Calculated properties

| crystal | space group | case | theory | remark | result |
|---|---|---|---|---|---|
| In2Ga2SSe3 | P3m1 | -3% equibiaxial strain in (0001) | PBE+D3(BJ) | - | m_e* 0.13 m_0 |
| TiMoSe4 | P-6m2 | under 6 GPa pressure | LDA | - | computed bandgap energy 0.00 eV |
| Mn6RuPdN2 | P4/mmm | +0.75% equibiaxial strain in (001) | PBE | doubtful | relative change in the (001) interplanar spacing -0.415 % |
| Mn3S2Se | I-4m2 | spins ferromagnetic | PBEsol | - | net magnetization 2.37 Bohr magnetons per atom |